Calculated properties

| Compound | Space group | Functional | Volume [Å³ per atom] |
|---|---|---|---|
| GdHf6NbO16 | P1 | DFT-r2SCAN | 11.8 |